First-principles data

When orthorhombic ordered W<sub>0.5</sub>Mo<sub>0.5</sub> (Ama2, no. 40) (+2.4% uniaxial strain parallel to [010]) is calculated with PET-OMat-S (machine-learned potential), the elastic strain energy is 6.995 meV per atom and the uniaxial stress (+ tensile, − compressive) is 5.763 GPa.
We ran PET-OMAD-S (machine-learned potential) on tetragonal InGa<sub>2</sub>PBi<sub>2</sub> (I-4m2, no. 119) (biaxially strained by -1.5% in the (001) plane) and found that its elastic strain energy is 2.179 meV per atom and its average of the two in-plane principal stresses (tension taken as positive) is -0.805 GPa.